{"compound": "Ca3Ni4Al7", "space_group": "C2/m", "method": "DFT-r2SCAN", "L* (CIELAB colour)": 82, "colour parameter a*": 0.00, "CIELAB b*": 3, "CIELAB chroma C*": 3}
{"compound": "Ta2Mn3Co", "space_group": "R-3m", "method": "DFT-r2SCAN", "L* (CIELAB colour)": 81, "colour parameter a*": 1, "CIELAB b*": 3, "CIELAB chroma C*": 3}